Simulation summary

Ga6P5As in P3m1 | PBEsol+D3 | V/N 21 Å^3/atom
HfZrTiSe6 in R3, no. 146 | PBE+D3(BJ) | V/N 23 Å^3/atom
SbBN2 in P-6m2, no. 187 | DFT-LDA | V/N 12 Å^3/atom
ZrNb3C4 in R-3m, no. 166, +2% (0001) biaxial strain | DFT (PBEsol) | V/N 12 Å^3/atom
HfNb3Si3Ge in Pm, no. 6, +1% uniaxial strain parallel to [010] | LAK | V/N 16 Å^3/atom
Cd3Sc2O6 in R3m, no. 160 | DFT (PBEsol) | V/N 14 Å^3/atom
Mo2Se3Te in P3m1, no. 156, -1.5% uniaxial strain parallel to [11-20] | MACE-MPA-0+D3(BJ) (machine-learned potential) | V/N 21 Å^3/atom
Hf3Ti2N5 in R-3m, -0.5% uniaxial strain along [11-20] | MACE-MPA-0 (machine-learned potential) | V/N 11 Å^3/atom